Calculated properties

## CoSbS3 (Pnma), interstitial H
HSE06 hybrid DFT results
transition level above valence band (+1/0): 0.63 eV
transition level below conduction band (+1/0): 0.43 eV

## ReO3-type aluminum fluoride(1 1 0) surface, a half-occupied layer of F termination above AlF
r2SCAN meta-GGA results
computed gap at face: 6.58 eV

## CdSbP (#5), V_Cd, 2b lattice site, (x, y, z) = (0, 0.31, 0.5), growth limit where this defect forms most easily
r2SCAN+rVV10 with HSE06 band edges results
remark: further charges may be stable
formation energy with Fermi level at valence band top (charge 0): 1.76 eV
formation energy with Fermi level at valence band top (charge -2): 2.16 eV

## NbTe2 (P-3m1)
r2SCAN+rVV10 results
layer thickness between outermost nuclei: 3.65 Å
layer strain when freed: -0.2 %
layer spacing in the crystal: 6.90 Å
shortest contact between layers: 3.90 Å

## Zn0.491Cd0.509S (#216), random solid solution
r2SCAN meta-GGA results
energy of formation: -0.88 eV per atom

## KClO3 (Pnma), (100) surface, ending in 2 O over K, from the bulk band edges
r2SCAN meta-GGA results
ionization potential: 6.80 eV

## TaNb2C3 (#12)
r2SCAN meta-GGA results
states at Fermi level with spin-orbit coupling: 0.32 per eV per atom
cohesive energy with spin-orbit coupling: 7.83 eV/atom

## BeGeAs2 (#122), O_As, defect formation energy minimized over growth conditions
r2SCAN with HSE06 band edges results
formation energy with Fermi level at valence band top (charge +1): 4.07 eV
formation energy with Fermi level at valence band top (charge 0): 3.92 eV
formation energy with Fermi level at valence band top (charge -1): 4.49 eV
formation energy with Fermi level at valence band top (charge -2): 5.42 eV
formation energy with Fermi level at valence band top (charge -3): 6.73 eV

## scheelite-type lanthanum arsenate, Si_As, defect formation energy minimized over growth conditions
r2SCAN with HSE06 band edges results
formation energy with Fermi level at valence band top (charge +2): 0.11 eV
formation energy with Fermi level at valence band top (charge 0): 1.52 eV
formation energy with Fermi level at valence band top (charge -1): 3.20 eV

## KTP-type KSnO(PO4), H_i
r2SCAN with HSE06 band edges results
unpaired electrons (charge +1): 0.00
unpaired electrons (charge 0): 1
unpaired electrons (charge -1): 0.00

## TiAsTe (Immm), (011) surface, ending in Te over As
r2SCAN meta-GGA results
tensile surface stress averaged over directions: 0.9 N/m

## Ru5Al4Ge(1 0 1) surface (#123), a half-occupied layer of RuGe termination above RuAl
r2SCAN meta-GGA results
tensile surface stress averaged over directions: 1.2 N/m

## Ga2Al2As2O9 (#55), Se_As, defect formation energy minimized over growth conditions
r2SCAN with HSE06 band edges results
formation energy with Fermi level in mid gap: 1.85 eV

## Ca3Si2P4(1 0 -1) surface (#14), Si termination above SiP
r2SCAN meta-GGA results
surface energy: 0.61 J/m²

## Cu12Sb3AsS16(1 0 0) surface (#38), S termination above 2 Cu, S, CuSbS2 and Cu2S2
r2SCAN meta-GGA results
work function: 5.58 eV

## ζ-CoZn13(0 0 1) surface, a half-occupied layer of Zn termination above Zn and 2 Zn
r2SCAN meta-GGA results
outer atoms move out from slab middle (Zn): -0.10 Å

## Mg4Sb2O9 (P-3c1), Si on Sb's site
r2SCAN with HSE06 band edges results
remark: further charges may be stable
emission width at 300 K (electron capture at charge 0): 0.74 eV

## boron nitride (#216), C_B–C_B complex
PBE0 results
transition level above valence band (+2/+1): 4.31 eV
transition level above valence band (+1/0): 4.39 eV

## NaHf2(AsO4)3 (R-3c), As on Hf's site
HSE06 hybrid DFT results
transition level above valence band (+1/-1): 2.86 eV
transition level below conduction band (+1/-1): 3.33 eV

## LaCoC2 (Cc), (110) surface, ending in half a plane of La over La and C
r2SCAN meta-GGA results
work function: 2.52 eV

## Ba2GeP2 (#14), C_P, 4e site at (0.24, 0.6, 0.66), most favorable growth conditions for the defect
r2SCAN+rVV10 with HSE06 band edges results
formation energy with Fermi level in mid gap: 2.97 eV

## Sb1.75Rh0.25Te3 (R-3m), random alloy
r2SCAN+rVV10 results
mixing energy: 2.3 meV/atom
interaction parameter: 0.053 eV per shared site
net spin moment: 0.00 μB/atom
density: 6.51 g/cm³
volume above Vegard's law: 1.0 %

## CaTa2O(P4O13)(P2O7) (C2/m), self-trapped electron
r2SCAN meta-GGA results
trapping energy: 0.63 eV
level below conduction band: 1.55 eV
distortion energy: 0.92 eV
hopping barrier: 0.10 eV

## Pb2UTeO8(1 0 0) surface (#14), a half-occupied layer of Pb termination above 2 O
r2SCAN meta-GGA results
outer atoms move out from slab middle (Pb): -0.38 Å

## Gd0.125Y0.875VO3 (#62), random solid solution
r2SCAN+U results
mean sizes of spin moments in atomic spheres (Gd): 6.83 μB
mean sizes of spin moments in atomic spheres (V): 1.52 μB

## Cd2GeP4 (Pnma), (001) surface, ending in 2 P over 2 Cd, from the bulk band edges
r2SCAN meta-GGA results
ionization potential: 4.91 eV

## HoCoGe2(1 1 0) surface (#63), Ho termination above Ge
r2SCAN meta-GGA results
tensile surface stress averaged over directions: 2.0 N/m

## YCuTeS (P21/c), Te on S's site, in the growth that favours it most
r2SCAN with HSE06 band edges results
formation energy with Fermi level in mid gap: 0.57 eV

## rubidium tetracyanoplatinate(1 0 0) surface (#74), a half-occupied layer of Rb termination above N, from the bulk band edges
r2SCAN meta-GGA results
electron affinity: 2.33 eV

## ordered MgSn0.5Ge0.5P2 (#82), V_Ge, defect formation energy minimized over growth conditions
r2SCAN with HSE06 band edges results
formation energy with Fermi level at valence band top (charge -3): 8.18 eV
formation energy with Fermi level at valence band top (charge -4): 10.98 eV

## triclinic niobium trisulfide(0 0 1) surface, 2 S termination above 2 S and Nb, from the bulk band edges
HSE06 hybrid DFT results
electron affinity: 4.24 eV

## CsLiHgS2 (#67), N_S
r2SCAN+rVV10 with HSE06 band edges results
zero phonon line (hole capture at charge -1): 2.05 eV
relaxation energy (hole capture at charge -1): 0.64 eV
mean phonon energy (hole capture at charge -1): 34 meV
classical barrier to nonradiative capture (hole capture at charge -1): 0.79 eV
emission peak if radiative (hole capture at charge -1): 1.42 eV
emission width at 300 K (hole capture at charge -1): 0.46 eV